Calculated properties

Calculations on gaseous GaCl2(NMe2) with PBE0-D3(BJ) yield a molecular dipole moment of 2.67 D, an energy of the highest occupied molecular orbital of -6.91 eV, a theoretical H-L gap of 5.74 eV, a zero point energy of 222.9 kJ/mol, an absolute entropy at 298 K (standard state) of 392 J/(mol K) and a calculated harmonic wavenumber of the strongest IR absorption band of 2996 1/cm.
Calculations on an isolated pair of neutral V and Xe atoms (lowest electronic state found, positive if the Xe end is positive) with scalar-relativistic r²SCAN yield a dipole moment at a separation of 0.7 Å of -0.17 D, a dipole moment at a separation of 0.8 Å of -2.14 D, a dipole moment at a separation of 0.9 Å of -0.53 D, a dipole moment at a separation of 1 Å of 0.66 D, a dipole moment at a separation of 1.1 Å of 0.56 D and a dipole moment at a separation of 1.2 Å of 0.46 D.
With scalar-relativistic r²SCAN, we obtain for a free pair of neutral argon and ruthenium atoms (lowest-energy state found, μ > 0 for Ru(δ+) polarity) a dipole moment at a separation of 1.2 Å of 0.96 D, a dipole moment at a separation of 1.3 Å of 0.94 D, a dipole moment at a separation of 1.4 Å of 0.77 D, a dipole moment at a separation of 1.5 Å of 0.58 D, a dipole moment at a separation of 1.6 Å of 0.58 D and a dipole moment at a separation of 1.8 Å of 0.16 D.
With PBE0-D3(BJ), we obtain for gaseous CoCp(CO)(thf) (thf: tetrahydrofuran) (remark: a ground state's spin is unsure) a molecular dipole moment of 5.33 D, an energy of the highest occupied molecular orbital of -5.02 eV, a theoretical H-L gap of 4.40 eV, a zero point energy of 551.3 kJ/mol, an absolute entropy at 298 K (standard state) of 510 J/(mol K) and a calculated harmonic wavenumber of the strongest IR absorption band of 2078 1/cm.
Calculations on gaseous WO(NMe2)4 with PBE0-D3(BJ) yield a molecular dipole moment of 3.13 D, an energy of the highest occupied molecular orbital of -5.70 eV, a theoretical H-L gap of 4.48 eV, a zero point energy of 871.3 kJ/mol, an absolute entropy at 298 K (standard state) of 620 J/(mol K) and a calculated harmonic wavenumber of the strongest IR absorption band of 995 1/cm.
Calculations on gaseous Ni(OAc) (name: (acetato)nickel) with ωB97M-V without VV10//ωB97X-D3(BJ) yield an electric dipole moment of 1.88 D.
With ωB97X-D3(BJ), we obtain for gaseous AlH(SiH2CH3)(CH3) an electric dipole moment of 1.37 D.
With PBE0-D3(BJ), we obtain for gaseous BF3 a molecular dipole moment of 0.00 D, an energy of the highest occupied molecular orbital of -12.24 eV, a theoretical H-L gap of 11.96 eV, a zero point energy of 32.9 kJ/mol, an absolute entropy at 298 K (standard state) of 255 J/(mol K) and a calculated harmonic wavenumber of the strongest IR absorption band of 1481 1/cm.
Calculations on gaseous GeCl(OH) (name: chloro(hydroxo)germanium) with ωB97M-V without VV10//ωB97X-D3(BJ) yield an electric dipole moment of 0.98 D.
With ωB97M-V without VV10//ωB97X-D3(BJ), we obtain for gaseous ZrCl3(OPh) (name: trichloro(phenoxo)zirconium) an electric dipole moment of 2.81 D.
With scalar-relativistic r²SCAN, we obtain for a free pair of neutral gallium and tungsten atoms (lowest-energy state found, μ > 0 for W(δ+) polarity) a dipole moment at a separation of 0.8 Å of 4.12 D, a dipole moment at a separation of 0.9 Å of 4.76 D, a dipole moment at a separation of 1 Å of 4.46 D, a dipole moment at a separation of 1.1 Å of 2.62 D, a dipole moment at a separation of 1.2 Å of 2.66 D and a dipole moment at a separation of 1.3 Å of 2.62 D.
Calculations on gaseous CH3CH2SH with ωB97X-D3(BJ) yield an electric dipole moment of 1.69 D.